We ran r2SCAN+rVV10 on Rb3SbSe3 (space group P213, cubic) and found that its formation enthalpy is -1.13 eV/atom.
We ran r2SCAN+rVV10 on CuO2F2 (space group C2/m, monoclinic) and found that its formation enthalpy is -1.09 eV/atom.
We ran r2SCAN+rVV10 on C8H20Cl4O6Tc (space group Fdd2, orthorhombic) and found that its formation enthalpy is -0.56 eV/atom.
When Sc8Si3Te4Se (space group R-3m, rhombohedral) is calculated with r2SCAN, the formation enthalpy is -1.24 eV/atom.
When Mo6CsSe7 (space group R-3, rhombohedral) is calculated with r2SCAN, the formation enthalpy is -0.75 eV/atom.
We ran r2SCAN on BaPdZn3 (space group Cmcm) and found that its formation enthalpy is -0.34 eV/atom.
When Cs6H2BrF3 (space group C2/m, monoclinic) is calculated with r2SCAN+rVV10, the formation enthalpy is -1.86 eV/atom.
We ran r2SCAN on CuLi2SiO4 (space group I-42m, tetragonal) and found that its formation enthalpy is -2.19 eV/atom.